BN (space group F4̄3m), complex formed by O at the N position and Si at the B position (O_{N}–Si_{B}), charge +1, spin 1/2, about Cs symmetry, nucleus: B with 4 N at 1.55 to 1.57 Å, 2.39 Å from the atom with the most spin, mean of 2 alike
functional: PBEsol on HSE06 geometries
remark: this charge is never the stable one
isotropic ¹¹B hyperfine coupling a: 14.3 MHz
axial ¹¹B hyperfine coupling b (A∥ = a + 2b): 1.68 MHz
net spin on the atom (in its Voronoi cell): 0.020 electrons